Formula	Symmetry	System	Functional	Result	lab value
Cu₂Li₃SbO₆	C2/c	-	a learned potential, quasi-harmonic to first order, on a structure that the potential relaxed and DFT didn't	average linear thermal expansion coefficient at 300 K (machine-learning potential) 16.9 ppm/°C; average linear CTE (300–1000 K, MLIP) 18.9 ppm/°C; thermodynamic Grüneisen parameter at 300 K computed with a machine-learned interatomic potential 1.40; MLIP-predicted isochoric thermal pressure coefficient at 300 K 4.69 MPa/K	-
wurtzite lithium fluoride	-	-	r2SCAN, of the electrons alone, at long wavelengths	optical refractive index 1.354; optical birefringence 0.004	LiF (Fm-3m): refractive index 1.3915 (single crystal, at 589 nm, 293 K)
Zr₃Na₄S₁₄	C2/c	-	r2SCAN+rVV10	ρ 2.74 g/cm^3; E_compound − E_competing phases 86 meV/atom; cohesive energy (E_coh) 4.29 eV atom⁻¹	-
Al₂Ru₂CaB	P4/mmm	-	r2SCAN+rVV10	volume 16.1 Å^3/atom	-
W2B2Se5S	P3m1	carriers: holes	a model fitted to full electron-phonon transport (PBEsol, on bands fitted to HSE06's, with spin-orbit coupling)	p-type PF_max (averaged over directions, model fitted to full electron-phonon matrix elements) 42 μW/(cm K²)	-
NbBiS₂	P6₃/mmc	-	r²SCAN	volume 21.8 Å^3/atom	-
Si2ON2	Cmc21	-	an optimally tuned hybrid	theoretical bandgap 7.96 eV	-
ZnPt₂Li	P4/mmm	-	r²SCAN	phonon-limited resistivity at 300 K along the most conductive direction (r2SCAN) 4.58 micro-ohm cm; resistivity anisotropy ρ_max/ρ_min (r2SCAN) 1.13; phonon contribution to the resistivity at 77 K (Ziman formula, r2SCAN meta-GGA) 0.90 micro-ohm cm; temperature coefficient of the phonon-limited resistivity at 300 K in r2SCAN 0.36 % per K; Drude relaxation time at 300 K 17.1 fs; Drude plasma frequency calculated with r2SCAN 7.76 eV	-
SnAgBa	P6₃/mmc	-	r2SCAN+rVV10, for the best-conducting or the mean polarisation	lowest plasmon resonance energy (max-conductivity or avg. polarization) 2.78 eV	-
Sc4Pd3Pt	Im-3m	-	GGA-PBEsol	volume 17.4 Å^3/atom	-
Hf2SnN MAX phase	P63/mmc	-	r²SCAN	ρ 12.23 g/cm^3; E_compound − E_competing phases 69 meV/atom; density of states at the Fermi level 0.39 per eV per atom	-
Pd₅HoGe	P4/mmm	-	r²SCAN	volume 16.9 Å^3/atom	-